First-principles data

Formula	Symmetry	Theory	Theoretical bandgap energy [eV]
Zr2Ni2Ag	P4/mbm	HSE06 hybrid DFT	0.0
BaSr	I41/amd	r2SCAN meta-GGA	0.0